Simulation summary

Within RPBE//rev-vdW-DF2, IrF6 adsorbed on Ir(211) precovered with 5.5 H per nm² (1.09 nm² cell) (remark: the same calculation in rev-vdW-DF2 missed its lab check on clean surfaces; an adsorbed state may be short-lived; it binds differently on the clean surface) is found to have a change in adsorption energy relative to the clean surface (positive = weaker binding) of 0.90 eV. Within ωB97M-V/C-PCM//B3LYP-D4, the aqueous-phase HF attack that cleaves the Ti–O bond of the Ti-silicate model cluster Ti(OH)$_{3}$-OSi(OH)$_{3}$ (microsolvated by 3 extra waters, 1 mol/L etchant, metal binds the entering ligand first) (remark: this method missed its lab check; includes the metal's uptake of water; the metal may hold too few waters; forms with a further bridge, which can be much lower, were left out) is found to have a G$_{rel}$ of the product complex (25 °C, reference: infinitely separated reactants) of -12.2 kJ/mol. Within ωB97X-D3(BJ), the transition state of the gas-phase silylation Mo(CH2CHCH2)Cp(CO)2 + Si2Cl6 → Mo(SiCl3)Cp(CO)2 + SiCl3CH2CHCH2 (reaction path with 2S+1 = 1) is found to have an imaginary frequency magnitude of 76 1/cm, a hydrogen–silicon interatomic distance for the additional bond joining the reactants of 2.63 Å, a bond order (Mayer) of the additional H···Si bonding interaction between the reactants of 0.15 and a total Hirshfeld charge of the reactant 1 fragment of 0.57 e. An N atom (bonded to 2 C and Zr; one of 2 alike) of intact adsorbed ZrCp(NMe2)3 on Si(100)-(2×1):F with F–Si–Si–F dimers (at a coverage of 0.85/nm²) was studied in r2SCAN ΔSCF on r2SCAN+rVV10 geometries (remark: not checked against measurements; at best metastable, as a reacted form is lower), where its nitrogen 1s core-level binding-energy shift relative to gas-phase CpZr(NMe2)3 N bonded to 2 C and Zr, averaged over 3 atoms equals 0.65 eV, its initial-state part of the N 1s shift (relative to N bonded to 2 C and Zr in gaseous ZrCp(NMe2)3, a mean over 3 such atoms) equals 1.69 eV and its final-state (screening) part of the N 1s shift (relative to N bonded to 2 C and Zr in gaseous ZrCp(NMe2)3, a mean over 3 such atoms) equals -1.04 eV. Within RPBE on r2SCAN geometries, Pd_Hf in a-Hf$_{41}$Si$_{11}$N$_{48}$ (site-averaged) (remark: not checked against measurements; a learned potential made the glass; other atoms move most in some hops; some hops don't start from their lowest state; only 1 site gave a value; sites were chosen for an easy hop of the host's atom) is found to have a relative activation energy for vacancy hopping vs Hf (barrier difference less binding) of -0.21 eV. Within r2SCAN+rVV10, a shorted capacitor of polar (Pca21) HfO2 (001) between Rh(110) electrodes (8 cation planes thick, fcc Rh strained to fit the film, abrupt single-domain model, polarization counted from cubic fluorite, polarized from bottom to top, with one O moved from the film's outermost layer into the electrode at the bottom interface, one per 79 Å², neutral cell, planes counted from the interface that the polarization points away from) (remark: not checked against measurements) is found to have a LDOS at E$_{F}$ (cation plane 7) of 0.0056 per eV per cation and a LDOS at E$_{F}$ (cation plane 8) of 0.099 per eV per cation. Within DFT-r2SCAN, W substituted for Si in the [1$\bar{1}$0]-tilt Σ9 (221) symmetric grain boundary of fluorite CoSi$_{2}$ (A = 1.27 nm² per solute) (remark: not checked against measurements; the solute relaxes over 1 Å off that site) is found to have a segregation energy at the most stable site, relative to a substitutional site in bulk CoSi$_{2}$ (negative = favorable segregation) of -0.86 eV. The As$_{Ge}$–Si$_{Ge}$ pair in tetragonal germania (global-minimum configuration found for each charge state) was studied in DFT-HSE06 (remark: not checked against measurements), where its P$_{min}$ (q = +1, E$_{F}$ at VBM), lowest principal value of the elastic dipole tensor P$_{ij}$ (P > 0 for expansion) equals -13.1 eV, its second-largest principal value of the elastic dipole tensor P$_{ij}$ at q = +1 with the Fermi level at the valence band edge (positive sign for expansion) equals -10.1 eV and its maximum principal elastic dipole, charge +1, E$_{F}$ − E$_{VBM}$ = 0 (positive for expansion) equals -4.3 eV. Within DFT-r2SCAN, an O atom (bonded to 1 Ga and 2 Zn; 3.85 Å from the defect) at an O vacancy with one H 4.2 Å away (charge -1; as H on metal; the missing O was bonded to 1 Ga and 3 Zn; the metals nearest to the vacant site are Zn at 1.4 Å, Zn at 1.4 Å, Zn at 1.6 Å, Zn at 3.4 Å and Zn at 3.4 Å) in amorphous indium gallium zinc oxide with an atomic ratio of In:Ga:Zn = 1:3:6 (remark: not checked against measurements; a learned potential made the glass; metals trap two of the electrons, and in HSE06 such forms are almost never as stable as charge +1; without the cell's charged background, about 0.2 eV higher per unit of positive charge; with the core hole its sign may differ) is found to have an initial-state oxygen 1s core-electron binding energy minus its mean value in the film without defects of 0.10 eV and an O 1s BE shift (initial state only, same atom, defective minus pristine) of -0.10 eV. Within PBEsol on r2SCAN+rVV10 geometries, a freestanding Hf$_{0.5}$Zr$_{0.5}$O$_{2}$ membrane with (001) faces and 6 cation layers, derived from the monoclinic P21/c polymorph (Hf and Zr in alternate planes, 2×1 cell, bare, doped with 1 Ta for Hf and 1 N for O per 53 Å² cell, dopants in the middle layers) (remark: not checked against measurements; its sign can depend on which middle layer the dopants took) is found to have a Δ(ΔE$_{vac}$) on doping (higher minus lower vacuum-level face of the undoped film) of 0.20 eV. Within DD-r2SCAN, Sb on Zn's site in wurtzite ZnO [P63mc] (net spin 0 μB at charge +3 and 1 μB at charge +2, in a metastable form at charge +3) (remark: one charge is never the lowest (negative U); such values missed their lab check) is found to have an E$_{opt}$ (vertical), electron photoionization to the conduction band from charge +2 of 2.81 eV and a vertical photoluminescence energy for hole capture at charge +2 of 0.54 eV. one adsorbed C atom on an W(211) substrate was studied in DFT-PBEsol (remark: not checked against measurements), where its adatom adsorption energy E$_{ads}$ (gas-phase atom as zero, negative if bound) equals -8.156 eV.